{"formula": "Si0.5Ge0.5(100)-(2×1), with one Cl on each dimer atom", "case": "etch step (*Ge)(*Si)GeCl2 + Cl(g) → (*Ge)GeCl3 + *Si• (Cl• breaking the Ge-Si back bond, from the Ge side; once the site has reacted with 1 Cl2), at a site where one Ge atom starts bonded to Cl at 2.18, Cl at 2.27, Si at 2.44, Ge at 2.53 Å, 1.22 nm² cell", "xc": "transition-state theory on HSE06-D3(BJ)//r²SCAN+rVV10 with a ωB97M-V cluster correction", "remark": "r2SCAN+rVV10 missed its lab check on barriers; includes the strain of a crowded layer; one random arrangement of the alloy; semilocal DFT tends to lower or remove radicals' barriers; the path was followed in a higher electronic state; the saddle may be that of another motion", "log10 of the rate constant of crossing the barrier in s⁻¹ (from the adsorbed state, 25 °C)": 8.4, "log10 of the rate constant of crossing the barrier in s⁻¹ (from the adsorbed state, 250 °C)": 10.1}
{"formula": "reaction Co(tmeda)* + O* → Co(CH3N(CH3)CH2CHN(CH3)CH3)* + OH* on Co(0001)", "case": "tmeda: tetramethylethylenediamine", "xc": "harmonic transition-state theory on RPBE//rev-vdW-DF2", "log10 of the forward rate constant in s⁻¹ (200 °C, per site at unit coverages)": -6.4, "log10 of the forward rate constant in s⁻¹ (300 °C, per site at unit coverages)": -3.1, "log10 of the forward rate constant in s⁻¹ (400 °C, per site at unit coverages)": -0.7, "log10 of the backward rate constant in s⁻¹ (300 °C, per site at unit coverages)": 8.2}